First-principles data

We ran PET-OMAD-S+D3(BJ) (machine-learned potential) on pyrochlore scandium disilicate [#227] (at 8 GPa) and found that its lowest optical phonon frequency at Γ (imaginary shown as negative) is 97.84 cm^-1.
When AgTeF6 [Fm-3m] (+0.8% biaxial strain in the (111) plane) is calculated with PBEsol, the lowest optical phonon frequency at Γ (imaginary shown as negative) is 36.70 cm^-1.
We ran PET-MAD-S 1.6 (machine-learned potential) on anatase (titanium dioxide) (+1.5% uniaxial strain along [110], other dimensions held) and found that its E$_{strain}$ is 2.246 meV atom⁻¹ and its σ$_{uniaxial}$ (tensile > 0) is 4.217 GPa.
When rhombohedral Ti$_{4}$Nb$_{3}$ [#166] is calculated with mBEEF, the mean density of states in a window of roughly ±0.2 eV centred on E$_{F}$ is 1.494 states/eV per atom.